DFT-PBEsol predicts that tetragonal CaGeN2 (space group I-42d, #122) has a magnetization M of 0.00 Bohr magnetons per atom.
DFT-r2SCAN gives cubic AuSn2 (space group Pa-3, #205) a magnetization M of 0.00 Bohr magnetons per atom.
DFT-r2SCAN gives trigonal Ti3Sn2C2 (space group P-3m1, #164) a magnetization M of 0.00 Bohr magnetons per atom.
rev-vdW-DF2 predicts that Dy(OH)2Cl (space group P21/m) (remark: 4f moments left out) has a magnetization M of 0.00 Bohr magnetons per atom.